Simulation summary

According to rev-vdW-DF2, CH2OH on the (321) surface of molybdenum precovered with 3.6 N(CH3)2 species per nm² (1.11 nm² cell) (remark: this method missed its lab check on clean surfaces) has a formation energy taking CH4(g), H2O(g) and H2(g) as reference states of 1.42 eV and a change in adsorbate binding energy from the clean surface (positive = weakened, negative = strengthened) of 1.12 eV.

At the LAK on r2SCAN geometries level, an O atom (bonded to 2 Ga; to 3 Ga without the defect; 3.48 Å from the defect) at interstitial H (charge -1; as a hydroxyl; nearest metals Zn at 2.3 Å, Ga at 2.3 Å, Ga at 2.4 Å, Ga at 2.7 Å and Ga at 3.0 Å) in non-crystalline Ga-Zn oxide of metal composition Ga:Zn = 5:1 (remark: such values missed their lab check; a learned potential made the glass; metals trap two of the electrons; includes a lasting rearrangement of the glass) shows a ¹⁷O quadrupolar coupling constant C_Q of -5.38 MHz.

At the HSE06 ΔSCF level, an O atom (bonded to 1 H at 0.96 Å, 1 Zn at 2.00 Å and 1 In at 2.29 Å; bonded to the added H; 6.0 Å into the amorphous InGaZn4O7 from the interface) at Sn on Zn's site with added H (charge +3; 6.2 Å into the amorphous InGaZn4O7 from the interface) in a stack of amorphous Al2O3 film on amorphous InGaZn4O7 (remark: atoms' shifts narrowly missed their lab check; one small model of the interface; includes a wider rearrangement of the stack) shows an O 1s BE shift (reference: mean peak position inside the amorphous InGaZn4O7, defect absent) of 2.71 eV.

At the PBEsol on r2SCAN geometries level, Pd at an Hf site in a-Hf41Si11N48 (mean over sites) (remark: not checked against measurements; a learned potential made the glass) shows a substitutional defect formation energy (bulk Pd and bulk Hf reservoirs) of 2.91 eV.

At the r²SCAN level, an O atom (bonded to 2 Ga and 1 Zn; 2.53 Å from the defect) at interstitial H (charge +1; as a hydroxyl; nearest metals Zn at 2.4 Å, Ga at 2.5 Å, Ga at 2.5 Å, In at 2.7 Å and In at 2.8 Å) in In-Ga-Zn oxide (amorphous, 1:4:1 metal atomic ratio) (remark: such values missed their lab check; a learned potential made the glass) shows a ¹⁷O quadrupolar coupling constant C_Q of 3.33 MHz and an electric field gradient asymmetry parameter of 0.23.

According to rev-vdW-DF2, the decomposition of SiH2Cl2* to SiH2Cl* + Cl* over silicon-terminated TaSi2(10-12) with preadsorbed tantalum (17.7 atoms/nm²) (1.53 nm² cell) (remark: this method missed its lab check on clean surfaces' barriers; the layer has a lower arrangement that the search missed; the surface itself rearranges; further bonds break past the saddle) has a saddle-point energy with respect to the gaseous reactant of -3.50 eV.

At the rev-vdW-DF2//r2SCAN+rVV10 level, the etch step (*O)TiF3 + H2O(g) → *OH + TiF3(OH)(g) (H2O breaking the last Ti-O back bond; once the site has reacted with 2 HF; Ti in place of the reacting Si atom; the site also has a dative bond to *OH) on α-cristobalite SiO2(101) surface with 4.9 single silanols/nm² (1.63 nm² cell) (remark: r2SCAN+rVV10 missed its lab check on barriers; a higher saddle may lie on the way; the saddle covers only a later part of the step; the saddle covers only part of the step) shows an Ea,rev (from an intermediate) of 0.79 eV.

At the RPBE//r2SCAN+rVV10 level, C54-TiSi2(001), restructured from the clean surface, after adsorbing 30.6 F per nm² (1.57 nm² cell) (remark: a rebuilt layer, which a real surface needn't reach) shows a work function of 5.40 eV and a shift in work function (ΔΦ) caused by the surface modification of 1.10 eV.

According to HSE06 on r2SCAN+rVV10 geometries, vacancy-compensated Mg-doped Pca2₁ Hf0.5Zr0.5O2, Mg on 6.25% of cation sites and vacancies on 3.12% of O sites (clamped to the polar phase's (111) plane at -2% biaxial strain, in its own lowest orientation, one quasi-random Hf15Zr15Mg2O62 cell) (remark: not checked against measurements) has a ΔE relative to the polar Pca2_1 film of 0.0 meV per formula unit.

According to rev-vdW-DF2, Cu(hfac)(cod) adsorbed on Al-terminated θ-CuAl2(001) precovered with 15.9 Al per nm² (1.83 nm² cell, cod: 1,5-cyclooctadiene, hfac: hexafluoroacetylacetonate) (remark: the surface itself rearranges) has a ΔΦ_ads of -0.25 eV and a largest harmonic frequency of the adsorbed species of 3097 cm⁻¹.

According to HSE06, the Fe-Be pair (Fe(Ga)–Be(Ga)) in wurtzite gallium nitride in P63mc (in its lowest form at each charge) (remark: not checked against measurements) has a minimum principal component of the elastic dipole tensor, charge state -1, Fermi level at the valence band maximum (positive for expansion) of -8.3 eV, a middle principal elastic dipole moment at charge -1, Fermi level at VBM (sign convention: positive expands the crystal) of -8.1 eV and a maximum eigenvalue of the elastic dipole tensor Pij for q = -1 and EF = E_VBM (positive = expansive) of -6.2 eV.

At the HSE06 level, an Al vacancy near the interface of pseudomorphic Al0.25Ga0.75N on GaN(0001) (1.6 Å into the Al0.25Ga0.75N from interface 1, the Ga face, (0001), of GaN against Al0.25Ga0.75N, at a site bonded to 4 N) (remark: one site in one model) shows a total spin moment in charge state -3 of 0.00 μB and a closest N–N distance across the vacancy at charge -3 of 3.51 Å.

At the r2SCAN on HSE06 geometries level, Ba on Hf's site next to interstitial Cu in monoclinic HfO2 in P21/c (charge +1, spin 1, about C1 symmetry, nucleus: Hf with 7 O at 2.03 to 2.37 Å, 3.35 Å from the atom with the most spin) (remark: hardly checked against measurements for such a metal; the isotropic part lacks core polarization) shows a ¹⁷⁷Hf isotropic hyperfine parameter a_iso of -11.2 MHz and a ¹⁷⁷Hf anisotropic hyperfine parameter b (A∥ = a + 2b) of 0.27 MHz.

At the r2SCAN+rVV10 on r2SCAN geometries level, a single interstitial Ir atom in a-Hf2Si2O5N2 (charge +3, Fermi level at mid-gap, mean over cells' lowest sites) (remark: not checked against measurements; a learned potential made the glass) shows a solution energy relative to bulk Ir of 4.80 eV and an E_sol (ref. free Ir atom) of -2.78 eV.

At the r2SCAN+rVV10 level, a short-circuited Pt(111)/wurtzite AlN(0001)/Pt(111) capacitor (8 cation planes thick, fcc Pt strained to fit the film, abrupt single-domain model, with 1/3 N removed and 1/3 O added for each outermost cation at its top interface, polarized away from the top interface) (remark: the same calculation in HSE06 missed its lab check; an electrode reconstructed) shows a φBn at the interface where P points from the electrode into the film of 3.39 eV, a Schottky barrier for electrons ΦBn (P toward the contact) of 3.51 eV, a φBp at the interface where P points from the electrode into the film of 1.55 eV and a hole Schottky barrier height with polarization pointing toward the interface of 1.42 eV.

At the harmonic transition-state theory on rev-vdW-DF2 level, H2O* → OH* + H* on Rh(111) with 2.5 nm⁻² of preadsorbed N,N'-dimethylacetamidinate (1.57 nm² cell, Me-amd: N,N'-dimethylacetamidinate) (remark: this method missed its lab check on clean surfaces' barriers) shows a log10 of the forward rate coefficient in s⁻¹ at 200 °C of 3.6, a log10 of the forward rate coefficient in s⁻¹ at 300 °C of 4.9, a log10 of the forward rate coefficient in s⁻¹ at 400 °C of 5.8 and a lg(k_rev/s⁻¹) at 300 °C, site-normalised, unit coverages of 6.1.

At the ωB97M-V//ωB97X-D3(BJ) level, an intermediate minimum on the potential energy surface for the gas-phase ligand exchange W(CH3)F5 + Al(CH3)3 → W(CH3)2F4 + Al(CH3)2F (singlet, with both the old and the new bonds) (remark: not checked against measurements) shows an enthalpy at 298 K with respect to the infinitely separated reactants of -88.5 kJ mol⁻¹.

According to ωB97M-V//ωB97X-D3(BJ), the protonolysis reaction SiF2(OH)2(g) + H2O(g) → SiF(OH)3(g) + HF(g) has a ΔH_rxn at 298 K of 37.4 kJ mol⁻¹, a ΔG_rxn (100 °C, 1 bar) of 40.7 kJ mol⁻¹, a ΔG_rxn (200 °C, 1 bar) of 41.4 kJ mol⁻¹, a ΔG_rxn (300 °C, 1 bar) of 41.9 kJ mol⁻¹ and a ΔG_rxn (400 °C, 1 bar) of 42.2 kJ mol⁻¹.

According to r2SCAN+rVV10, a shorted capacitor of polar (Pca21) Hf0.5Zr0.5O2 (001) between O-ended IrO2(100) electrodes (8 cation planes thick, ordered alloy, rutile IrO2 strained to fit the film, abrupt single-domain model, polarization counted from cubic fluorite, with 1 O added for each outermost cation at its top interface, polarized away from the top interface, planes counted from the interface that the polarization points away from) (remark: not checked against measurements; the film became distorted at an interface) has an avg. cation Bader charge, cation plane no. 1 of 2.66 e, an avg. cation Bader charge, cation plane no. 2 of 2.67 e, an avg. cation Bader charge, cation plane no. 3 of 2.67 e, an avg. cation Bader charge, cation plane no. 4 of 2.67 e, an avg. cation Bader charge, cation plane no. 5 of 2.67 e and an avg. cation Bader charge, cation plane no. 6 of 2.67 e.

According to LAK on r2SCAN geometries, a Ga atom (bonded to 4 O; 3.52 Å from the defect) at interstitial H (charge -1; as H on metal; nearest metals Ga at 1.8 Å, Zn at 1.8 Å, Zn at 2.8 Å, In at 2.9 Å and Ga at 3.1 Å) in In-Ga-Zn oxide (amorphous, 1:3:2 metal atomic ratio) (remark: such values missed their lab check; a learned potential made the glass; usually not the lowest form at this charge) has a C_Q (e²qQ/h) of ⁷¹Ga of -13.3 MHz.

According to LC-ωPBE-D3(BJ)/SMD//B3LYP-D4, the aqueous cleavage of the Si-O bond of SiF3-OAl(OH)2(H2O) (a cluster model of a silicate of Al) by HF (3 further explicit waters, etchant at 1 mol/L, associative path) (remark: this method missed its lab check; in ωB97M-V/SMD it lies below a neighboring minimum, so is no barrier from that side; includes the metal's uptake of water; the metal may hold too few waters; forms with a further bridge, which can be much lower, were left out) has a relative Gibbs energy of TS4 (hydrogen transfer, 25 °C, separated reactants taken as zero) of -27.0 kJ mol⁻¹.

According to r2SCAN+rVV10, the etch step HBr(g) → Br (on 1 Al) + H (on 1 O), with the surface's O-Al and O-Al formed (HBr splitting its H-Br bond, starting over Al and O) on clean α-Al2O3(0001) (1.37 nm² cell) (remark: not checked against measurements; no saddle was found) has an activation barrier relative to the initial state of 0.00 eV.

According to rev-vdW-DF2, the band of the Si-N stretch of NH2 bonded to Si (mixed with the motion of the slab's own bonds; the lower in wavenumber of 2 such; one mode per cell) at the reacting site before the step N-H* + N-Hf(NH2)3* → (N)2Hf(NH2)2* + NH3 (earlier: HfCl4 binds at N-H and loses Cl as HCl, then NH3 replaces the grafted group's Cl with NH2, releasing HCl (three times)) on β-Si3N4(0001) with 6.0 NH2 and 6.0 NH per nm² (1.5 nm² cell) has a bond length averaged over the stretching bonds of 1.758 Å.

At the ωB97X-D3(BJ) level, the reactant complex of the gas-phase protolysis NbF5 + CH3SH → Nb(CH3S)F4 + HF (singlet) shows a Nb–F distance (bond broken in the reaction) of 1.87 Å, a Mayer bond order of the reaction's scissile Nb–F bond of 0.92, a H–S distance (bond broken in the reaction) of 1.34 Å, a Mayer bond order of the reaction's scissile H–S bond of 0.95, a Nb-S bond distance (bond that forms during the reaction) of 2.72 Å and a Mayer bond order of the Nb–S bond formed in the reaction of 0.49.